Within r2SCAN meta-GGA, interstitial H in scheelite-type YVO4 (I41/a) is found to have an E<sub>b</sub> of one added H atom of -0.60 eV, a ΔV<sub>rel</sub>(H_i) of 3.7 Å3 and a change in total magnetization of the cell upon insertion of one H atom of 1 Bohr magnetons.

Within r2SCAN meta-GGA, AlB2-type CaGa2 (P6/mmm) (remark: with most of the surface rearranged) is found to have an elongation of the Wulff shape of 1, a flatness of the equilibrium crystal shape of 1.12, a fractional area of the dominant set of symmetry-equivalent faces on the Wulff polyhedron of 85 %, an area-averaged γ of the equilibrium crystal shape (ECS) of 0.87 J/m2, a formation energy of a 5 nm nanoparticle of -0.418 eV/atom and an equilibrium morphology sphericity of 0.92.

kesterite copper magnesium tin selenide was studied in r²SCAN+rVV10, where its density equals 5.14 g/cm³, its energy relative to competing phases equals 30 meV/atom and its cohesion energy equals 3.64 eV/atom. As measured, Cu2MgSnSe4 (tetragonal, I-42m) has a density of 5.197 g/cm³ (polycrystal, calculated from X-ray cell).

Within r2SCAN meta-GGA, Ba5Sb2O2 (C2/m) is found to have an electron effective mass for density of states calculations of 1.72 m0, a hole density-of-states effective mass of 4.58 m0, a smallest splitting between the lowest and next conduction bands near the conduction band minimum of 0.26 eV, a lightest principal electron mass of 0.53 m0, a heaviest principal electron mass of 5.24 m0 and a splitting between the spin-up and spin-down conduction band minima of 0.00 eV.